amorphous TiSi2O6 with one added Ni atom, ε_F = E_g/2, referenced to the VBM | HSE06 on r2SCAN geometries (remark: not checked against measurements; a learned potential made the glass) | minimum-energy charge state q 2 e
Ta(CH3O)4(NH2) adsorbate on an ε-TaN(10-11) slab with N termination | RPBE//rev-vdW-DF2 (remark: the same calculation in rev-vdW-DF2 missed its lab check; a bond is so stretched that an adsorbate may be little more than its pieces; some starts fell apart, so it may be short-lived) | formation energy (reference states: Ta(s), CH4(g), H2O(g), NH3(g), H2(g)) 0.38 eV
hydroxylated m-HfO2(001) at a bridging OH coverage of 7.6 nm⁻², Al atom (in AlCl2; bonded to 2 Cl, and to 3 O of the surface) of the adsorbed product of the step O-H* + AlCl3 → O-AlCl2* + HCl, surface concentration Γ = 0.95 nm⁻² | HSE06 ΔSCF on r2SCAN+rVV10 geometries (remark: not checked against measurements; the product may have lower forms) | shift in Al 2p3/2 core ionisation energy relative to aluminum attached to 3 Cl in AlCl3 gas -3.33 eV
Ga2O3 with an amorphous structure, Ga atom (bonded to 4 O; 3.27 Å from the defect) at an O vacancy holding one H (charge +1; as H on metal; the missing O was bonded to 3 Ga; nearest metals Ga at 1.6 Å, Ga at 2.8 Å, Ga at 3.0 Å, Ga at 3.1 Å and Ga at 3.3 Å) | DFT (r2SCAN) (remark: such values missed their lab check; a learned potential made the glass) | quadrupole interaction constant C_Q of the ⁷¹Ga nucleus 13.1 MHz | asymmetry parameter of the nuclear quadrupole interaction 0.56
C (Fd-3m), arsenic-magnesium pair (AsC–MgC), charge 0, spin 1/2, about C3v symmetry, nucleus: C with 4 C at 1.52 to 1.55 Å, 2.79 Å from the atom with the most spin, mean of 3 alike | hybrid DFT (HSE06) | ¹³C isotropic hyperfine parameter a_iso 9.03 MHz | ¹³C anisotropic hyperfine parameter b (A∥ = a + 2b) 1.76 MHz | N↑ − N↓ in the atom's Voronoi cell 0.013 electrons | s-orbital spin population in the atom's PAW sphere 0.001 electrons | p-orbital spin population in the atom's PAW sphere 0.008 electrons
gaseous NbCl4(NEtMe), name: tetrachloro(ethylmethylamido)niobium | r2SCAN-D4//ωB97X-D3(BJ) (remark: not checked against measurements; the ion is at best metastable) | AIE 8.12 eV
Al(CH3)2Cl* → Al(CH3)Cl* + CH3* over CoAl(110) terminated by Al and Co, CH3 precoverage 6.6 nm⁻², surface cell area 0.91 nm² | rev-vdW-DF2 (remark: this method missed its lab check on clean surfaces' barriers; the layer rearranges into a higher form than its reference, and a lower one may exist; an adsorbed state may be short-lived; the barrier may be too high, as the path starts above the reactants' lowest state; the saddle has no imaginary mode on a rigid slab) | barrier height from the adsorbed reactant to the transition state 1.00 eV
amorphous In-Ga-Zn-O (In:Ga:Zn = 1:2:1), O atom (neighbours Ga at 1.85 Å (which has 4 O), Ga at 1.94 Å (5 O), In at 2.20 Å (6 O)), quenched structure 6, no defects, broadening of 1 eV, energy axis shifted so the ZnO peak matches experiment | LAK with a full core hole on r2SCAN geometries (remark: such values missed their lab check; a learned potential made the glass) | O K-edge absorption onset at a cross section of 0.25 Mb 531.90 eV | E_centroid (O K-edge XAS, 528–548 eV) 538.77 eV | oxygen K-edge absorption peak energy (1st of 4 peaks) 534.2 eV | energy position of oxygen K-edge XANES peak 2 of 4 538.4 eV | position of the 3rd of 4 oxygen K-edge X-ray absorption peaks 541.1 eV | oxygen K-edge absorption peak energy (4th of 4 peaks) 546.1 eV
rutile SnO2, aluminum-gallium pair (AlSn–GaSn), charge -1, spin 1/2, about Cs symmetry, nucleus: Sn with 6 O at 2.04 to 2.11 Å, 3.6 Å from the atom with the most spin | DD-PBE0 on HSE06 geometries (remark: the isotropic part lacks core polarization) | a_iso(¹¹⁹Sn) 13.8 MHz | ¹¹⁹Sn dipolar hyperfine coupling T (A∥ = a_iso + 2T) -0.50 MHz
CH3CH2OH* → CH2CH2OH* + H* step on the (0001) facet of Ru precovered with 1.3 hfac per nm², 1.59 nm² cell, hfac: hexafluoroacetylacetonate | harmonic transition-state theory on r2SCAN+rVV10//rev-vdW-DF2 (remark: the same calculation in rev-vdW-DF2 missed its lab check on clean surfaces' barriers; any barrier to entering the layer is left out) | log10 of the probability of reaction per impinging gas molecule at 300 °C, provided the layer does not block it 0.0
bimolecular oxidative-addition reaction between Ru(CH2CHCHCH2)(CO)2(g) and CH3OH(g) producing RuH(CH2CHCHCH2)(CH3O)(CO)2(g) | r2SCAN-D4//ωB97X-D3(BJ) (remark: the same calculation in ωB97M-V missed its lab check on activation energies; part of the path wasn't followed, so the barrier may be higher) | H(TS) − H(separated reactants) at 298 K on the singlet (S = 0) surface 69.6 kJ/mol
α-cristobalite SiO2(101) with 4.9 F per nm², ligand transfer F* + WCl6 → Cl* + WFCl5, which hands Cl to a top Si atom (originally bonded to 3 O and 1 F), 1.63 nm² cell | transition-state theory on HSE06-D3(BJ)//r2SCAN+rVV10 (remark: r2SCAN+rVV10 missed its lab check on barriers) | base-10 logarithm of the forward rate per unoccupied site in s⁻¹, from the gas at 1 Torr, 150 °C -17.3 | base-10 logarithm of the forward rate per unoccupied site in s⁻¹, from the gas at 1 Torr, 250 °C -14.0 | base-10 logarithm of the forward rate per unoccupied site in s⁻¹, from the gas at 1 Torr, 350 °C -11.7 | log10(k/s⁻¹) from the adsorbed state at 150 °C -11.5 | log10(k/s⁻¹) from the adsorbed state at 250 °C -7.1 | log10(k/s⁻¹) from the adsorbed state at 350 °C -4.1
amorphous In-Ga oxide (In:Ga = 2:1), In atom (bonded to 7 O; to 6 O without the defect; 3.53 Å from the defect) at an O vacancy holding one H (charge +1; as H on metal; the missing O was bonded to 1 In and 2 Ga; nearest metals In at 1.6 Å, Ga at 1.9 Å, Ga at 3.2 Å, In at 3.2 Å and Ga at 3.3 Å) | LAK on r2SCAN geometries (remark: such values missed their lab check, which had only other elements; a learned potential made the glass; includes a lasting rearrangement of the glass) | quadrupole coupling constant C_Q of ¹¹⁵In 127 MHz
gaseous LaCl3(OMe2), name: trichloro(dimethyl ether)lanthanum | binary-encounter-Bethe (BEB) theory on G0W0 levels//ωB97X-D3(BJ) (remark: not checked against measurements) | ⟨σ_ion v⟩ for Maxwellian electrons at kT_e = 2 eV 5.8e-16 m³/s | ⟨σ_ion v⟩ for Maxwellian electrons at kT_e = 3 eV 5.1e-15 m³/s | ⟨σ_ion v⟩ for Maxwellian electrons at kT_e = 5 eV 3.3e-14 m³/s | ⟨σ_ion v⟩ for Maxwellian electrons at kT_e = 10 eV 1.7e-13 m³/s
the reaction Rh(acac)(cod)* → Rh(acac)* + cod* on Rh(111) precovered with 11.4 Al per nm², 1.57 nm² cell, acac: acetylacetonate, cod: 1,5-cyclooctadiene | RPBE//rev-vdW-DF2 (remark: the layer has a lower arrangement that the search missed; the barrier may be far too high, as the path may not begin at the reactant's lowest pose; the saddle has no imaginary mode on a rigid slab; the surface itself rearranges; the search may have missed a lower arrangement of the layer) | TS energy vs. gas-phase reactant -1.06 eV
α-Al2O3 (R-3c), calcium-hafnium pair (CaAl–HfAl), charge -1, spin 1/2, about C3 symmetry, nucleus: Al with 6 O at 1.85 to 1.98 Å, 5.12 Å from the atom with the most spin, mean of 3 alike | hybrid DFT (HSE06) (remark: the isotropic part lacks core polarization) | a_iso(²⁷Al) 1.81 MHz | axial part b of the aluminum-27 hyperfine interaction (A∥ = A_iso + 2b) 0.20 MHz